AlIr (No. 221), phosphorus trapped by the aluminum vacancy | r²SCAN+rVV10 on rescaled r²SCAN geometries (remark: not checked against measurements; the real crystal is probably full of vacancies, unlike this ideal one; the small cell strains the interstitial, raising its energy) | base-10 logarithm of the number of vacancies per host atom needed to bind half of the phosphorus atoms at 100 °C -63.0 | base-10 logarithm of the number of vacancies per host atom needed to bind half of the phosphorus atoms at 400 °C -35.2 | base-10 logarithm of the number of vacancies per host atom needed to bind half of the phosphorus atoms at 800 °C -22.3
W (Im-3m), P trapped at a vacancy | DFT (r2SCAN) (remark: not checked against measurements) | base-10 logarithm of the number of vacancies per host atom needed to bind half of the phosphorus atoms at 100 °C -108.4 | base-10 logarithm of the number of vacancies per host atom needed to bind half of the phosphorus atoms at 400 °C -60.6 | base-10 logarithm of the number of vacancies per host atom needed to bind half of the phosphorus atoms at 800 °C -38.4
TiAl (titanium aluminide) (No. 123), phosphorus trapped by the aluminum vacancy | r²SCAN+rVV10 on rescaled r²SCAN geometries (remark: not checked against measurements; run without spin, though r2SCAN would give the crystal moments) | base-10 logarithm of the number of vacancies per host atom needed to bind half of the phosphorus atoms at 100 °C -64.1 | base-10 logarithm of the number of vacancies per host atom needed to bind half of the phosphorus atoms at 400 °C -36.2 | base-10 logarithm of the number of vacancies per host atom needed to bind half of the phosphorus atoms at 800 °C -23.2